Computed values

KLuS2 (R-3m, rhombohedral)
functional: GGA-PBEsol
average electron effective mass: 0.49 m_0